First-principles data

Within DFT-PBEsol, a Ni-on-Mg substitution (site 1 of 2) in clinopyroxene magnesium metagermanate [C2/c] (substitution level 1/8) is found to have a substitutional energy of 4.68 eV.
The (100) surface of SrRu2Ge2 [I4/mmm] (8.6 Å film) was studied in DFT (LDA), where its γ_surf equals 1.88 J/m2.
An In-on-Al substitution in VMoMnFeAl [R3m] (substitution level 1/7) was studied in optB88-vdW (remark: doubtful: it includes the strain energy of another functional's geometry), where its substitutional energy equals 1.98 eV.
Within PBEsol+U, a neutral Cl antisite on the N site in RbNiC2N2Cl [I4/mmm] (periodic cell with 28 atoms) is found to have a net spin magnetic moment per cell of 4 μB and a largest local spin magnetic moment μ_spin of 1.770 μB.